DFT results

Crystal, Space group, System, Theory, Calculated Eg [eV]
ordered Ga1.5Al0.5BN3, Cm, at 4 GPa, HSE06@PBE, 4.31
Pt2Si, P63/mmc, at 3 GPa, DFT-r2SCAN, 0.00